{"formula": "bare α-quartz SiO2(0001), closed by siloxane bridges", "case": "band of the twist of CH2 bonded to C and N (4 modes per cell) at the reacting site after the step Hf(NEtMe)4 → Hf(NEtMe)3* + NEtMe*, simulation cell of 1.4 nm²", "xc": "r²SCAN+rVV10", "remark": "such values missed their lab check in r2SCAN+rVV10; the product may have lower forms", "harmonic band position averaged over modes with intensities as weights [cm-1]": 1335}